Calculated properties

transition-state theory with Eckart tunneling on PW6B95-D3(BJ)//ωB97X-D3(BJ) run on silylation channel of the gas-phase Ta(CH3)3Cl2 + SiH4 reaction leading to Ta(SiH3)(CH3)3Cl + HCl (remark: not checked against measurements) finished: log10 of the rate constant in cm³ molecule⁻¹ s⁻¹ (100 °C, high-pressure limit) = -39.0, log10 of the rate constant in cm³ molecule⁻¹ s⁻¹ (200 °C, high-pressure limit) = -33.4, log10 of the rate constant in cm³ molecule⁻¹ s⁻¹ (300 °C, high-pressure limit) = -29.7, log10 of the rate constant in cm³ molecule⁻¹ s⁻¹ (400 °C, high-pressure limit) = -27.0
transition-state theory with Eckart tunneling on ωB97M-V//ωB97X-D3(BJ) run on gas-phase reaction Hf(CH3O)3Cp + SiF(OH)(OSiH3)2 → Hf(OSiF(OSiH3)2)(CH3O)3 + CpH, second reactant: a molecular model of a silanol beside a fluoride; surface modeled: silica (remark: not checked against measurements) finished: log10 of the rate constant in cm³ molecule⁻¹ s⁻¹ (100 °C, high-pressure limit) = -21.8, log10 of the rate constant in cm³ molecule⁻¹ s⁻¹ (200 °C, high-pressure limit) = -21.2, log10 of the rate constant in cm³ molecule⁻¹ s⁻¹ (300 °C, high-pressure limit) = -20.7, log10 of the rate constant in cm³ molecule⁻¹ s⁻¹ (400 °C, high-pressure limit) = -20.3